DFT results

Formula  Space group  System  Method  Remark  Result
BaY2Ag3  -  (110) surface slab, thickness t ≈ 8 Å (ordered-cell indices)  GGA-PBEsol  -  density of states within about 0.2 eV of the Fermi level 1.051 states/eV per atom
vanadium(III) fluoride (001)  Pnma, #62  slab thickness = 7.8 Å  GGA-PBEsol  -  density of states within about 0.2 eV of the Fermi level 0.444 states/eV per atom; spin polarisation near the Fermi level 100 %; largest spin moment on one atom 1.893 μB
In3Al2P5  C2/m, #12  -  SOGGA  -  density of states within about 0.2 eV of the Fermi level 0.433 states/eV per atom
ZrTiAg  -  (101) surface slab, around 10 Å in thickness  HSE06  -  density of states within about 0.2 eV of the Fermi level 0.755 states/eV per atom
HfFeP (100)  Pnma, #62  slab thickness = 12.4 Å  MS-PBEl  -  density of states within about 0.2 eV of the Fermi level 0.680 states/eV per atom
Ti3C (100)  Immm, #71  slab thickness = 9.1 Å  HSE06  -  density of states within about 0.2 eV of the Fermi level 0.357 states/eV per atom
TbIr2Si2 (100)  I4/mmm, #139  slab thickness = 8.1 Å  HSE06  -  density of states within about 0.2 eV of the Fermi level 0.405 states/eV per atom; spin polarisation near the Fermi level 8.20 %; largest spin moment on one atom 6.115 μB
Hf2MnIr  P4/mmm, #123  -  r²SCAN  doubtful  density of states within about 0.2 eV of the Fermi level 0.184 states/eV per atom; mean Fermi velocity 3.108 10⁵ m/s
La6In2N  -  (111) surface slab, thickness t ≈ 12 Å (ordered-cell indices), Tl substitution at the outermost In sites  GGA-PBEsol  -  density of states within about 0.2 eV of the Fermi level 1.285 states/eV per atom
Hf5RhSb2  I4/mcm  (101) surface, 4.9 Å film  r²SCAN  -  density of states within about 0.2 eV of the Fermi level 0.910 states/eV per atom
CaRhIrSn2 (100)  P4/nmm, #129  slab thickness = 6.6 Å  GGA-PBEsol  -  density of states within about 0.2 eV of the Fermi level 0.480 states/eV per atom
LaSc5Rh4 (110)  P4/mmm, #123  slab thickness = 9.1 Å  HSE06  -  density of states within about 0.2 eV of the Fermi level 0.614 states/eV per atom
IrRh2  -  (001) film, about 11 Å thick  GGA-PBEsol  -  density of states within about 0.2 eV of the Fermi level 1.277 states/eV per atom
Ta5NbMo6 (001)  Immm, #71  slab thickness = 20.3 Å  vdW-DF3-opt2  -  density of states within about 0.2 eV of the Fermi level 0.747 states/eV per atom
Ca3Zn2Si4 (010)  C2/m, #12  slab thickness = 6.1 Å  LDA  doubtful: the cell's symmetry or starting geometry may have kept it from a lower structure  density of states within about 0.2 eV of the Fermi level 0.437 states/eV per atom
MgAgCu2  I-4m2  -  r²SCAN+D4  -  density of states within about 0.2 eV of the Fermi level 0.285 states/eV per atom; mean Fermi velocity 11.86 10⁵ m/s